According to GGA-PBEsol, intermetallic NaSn2(100) surface (Fmmm, no. 69) (4.7 Å film) (remark: doubtful) has a density of states within about 0.2 eV of the Fermi energy of 0.487 states/eV per atom.
According to GGA-PBEsol, the (10-10) surface of Ni2P (P-62m) (15.1 Å film) has a density of states within about 0.2 eV of the Fermi energy of 0.576 states/eV per atom.
According to GGA-PBE, GeNiPtSi(110) surface (Pmm2, no. 25) (4.7 Å film) has a density of states within about 0.2 eV of the Fermi energy of 0.289 states/eV per atom.
According to DFT-LDA, a (100)-oriented surface of palladium nickel silicide PdNiSi2 (Pmn21, no. 31) (11.9 Å film) has a density of states within about 0.2 eV of the Fermi energy of 0.392 states/eV per atom.
According to GGA-PBE, intermetallic NdY (R-3m, no. 166) (remark: not the ground state) has a density of states within about 0.2 eV of the Fermi energy of 3.602 states/eV per atom, a DOS spin polarization near EF of 60.47 % and a max. atomic spin moment ms of 3.282 μB.
According to PBEsol+D3, a (110)-oriented film of K (about 11 Å thick) has a density of states within about 0.2 eV of the Fermi energy of 0.889 states/eV per atom.
According to r²SCAN+SOC, Al2AsGa2N3 (Cm, no. 8) has a density of states within about 0.2 eV of the Fermi energy of 0.046 states/eV per atom.
According to DFT-LDA, a (010)-oriented surface of tantalum titanium oxide TaTiO4 (Cmmm, no. 65) (3.4 Å film) has a density of states within about 0.2 eV of the Fermi energy of 0.392 states/eV per atom, a DOS spin polarization near EF of 99.53 % and a max. atomic spin moment ms of 0.999 μB.
At the optB86b-vdW level, a (10-10)-oriented film of tantalum niobium phosphide Ta2NbP3 (about 10 Å thick ({11-20} on the underlying hexagonal axes)) shows a density of states within about 0.2 eV of the Fermi energy of 0.473 states/eV per atom.
According to r²SCAN+SOC, the (11-20) surface of K4ZnCSe (R3m) (13.8 Å film) (remark: doubtful) has a density of states within about 0.2 eV of the Fermi energy of 0.144 states/eV per atom.
At the DFT-LDA level, rock-salt BiY(110) surface (6.6 Å film) shows a density of states within about 0.2 eV of the Fermi energy of 0.504 states/eV per atom.
At the GGA-PBEsol level, the (001) surface of C49 TiSi2 (Cmcm) (8.9 Å film) shows a density of states within about 0.2 eV of the Fermi energy of 0.349 states/eV per atom.
According to r²SCAN, intermetallic Pt2NiCuAl5(11-20) surface (P3m1, no. 156) (8.1 Å film) has a density of states within about 0.2 eV of the Fermi energy of 0.492 states/eV per atom.
At the GGA-PBEsol level, a (100)-oriented surface of yttrium titanium germanide YTiGe (P4/nmm, no. 129) (4.0 Å film) shows a density of states within about 0.2 eV of the Fermi energy of 1.791 states/eV per atom.
According to GGA-PBEsol, a (110)-oriented surface of ruthenium cobalt zinc germanide RuCoZnGe (F-43m, no. 216) (6.2 Å film) has a density of states within about 0.2 eV of the Fermi energy of 1.013 states/eV per atom.
According to DFT-LDA, NiAs-type CuSn(10-10) surface (14.6 Å film) (remark: doubtful) has a density of states within about 0.2 eV of the Fermi energy of 0.388 states/eV per atom.
According to PW91, rhombohedral Sb(10-11) surface (10.8 Å film) (remark: doubtful) has a density of states within about 0.2 eV of the Fermi energy of 0.144 states/eV per atom.
At the optB88-vdW level, MnP-type GePt(001) surface (12.1 Å film) shows a density of states within about 0.2 eV of the Fermi energy of 0.345 states/eV per atom.
According to LDA (VWN), a (010)-oriented film of intermetallic NiTi (about 10 Å thick, with Co for the outermost Ni) has a density of states within about 0.2 eV of the Fermi energy of 1.090 states/eV per atom.
At the GGA-PBE level, a (111)-oriented film of intermetallic AlCu3 (about 8 Å thick, with In for the outermost Al) (remark: doubtful) shows a density of states within about 0.2 eV of the Fermi energy of 0.391 states/eV per atom.
According to r²SCAN+D3(BJ), a 2D slab of tin copper oxide SnCuO2 (P4mm, no. 99) (2 layers) has a density of states within about 0.2 eV of the Fermi energy of 0.216 states/eV per atom.
According to GGA-PBEsol, intermetallic W3Re(0001) surface (R-3m, no. 166) (4.5 Å film) has a density of states within about 0.2 eV of the Fermi energy of 1.216 states/eV per atom.
At the GGA-PBE level, intermetallic Cu3Al2(100) surface (C2/m, no. 12) (3.5 Å film) shows a density of states within about 0.2 eV of the Fermi energy of 0.380 states/eV per atom.
According to GGA-PBE, intermetallic Li9Al4(110) surface (P-1, no. 2) (8.7 Å film) has a density of states within about 0.2 eV of the Fermi energy of 0.436 states/eV per atom.
At the DFT-LDA level, intermetallic AlCu(001) surface (C2/m, no. 12) (4.3 Å film) shows a density of states within about 0.2 eV of the Fermi energy of 0.400 states/eV per atom.
At the GGA-PBEsol level, a (001)-oriented surface of molybdenum iron boride MoFe2B4 (Immm, no. 71) (6.3 Å film) shows a density of states within about 0.2 eV of the Fermi energy of 0.569 states/eV per atom, a DOS spin polarization near EF of -32.32 % and a max. atomic spin moment ms of 1.522 μB.
At the r²SCAN+rVV10 level, WC-type NNb(11-20) surface (P-6m2, no. 187) (14.6 Å film) shows a density of states within about 0.2 eV of the Fermi energy of 0.326 states/eV per atom.
According to r²SCAN, hcp Pb has a density of states within about 0.2 eV of the Fermi energy of 0.534 states/eV per atom and a mean Fermi velocity ⟨vF⟩ of 10.75 10⁵ m/s.
At the GGA-PBEsol level, theta-Al2Cu(100) surface (I4/mcm, no. 140) (6.1 Å film) (remark: doubtful) shows a density of states within about 0.2 eV of the Fermi energy of 0.422 states/eV per atom.
At the r²SCAN level, L12 CdPt3 shows a density of states within about 0.2 eV of the Fermi energy of 0.952 states/eV per atom.
According to GGA-PBE, Fe(001) surface (Fm-3m, no. 225) (10.2 Å film) has a density of states within about 0.2 eV of the Fermi energy of 1.191 states/eV per atom, a DOS spin polarization near EF of 6.96 % and a max. atomic spin moment ms of 2.654 μB.
According to GGA-PBE, intermetallic LaAuAl3(100) surface (I4mm, no. 107) (8.8 Å film) has a density of states within about 0.2 eV of the Fermi energy of 0.641 states/eV per atom.